compound, space group, method, remark, mixing energy relative to Li2O and K2O in the Fm-3m structure [meV per atom]
ordered K1.75Li0.25O, "P-43m, #215", HSE06 hybrid DFT, doubtful: the cell and its end members may not have kept one structure, 124.0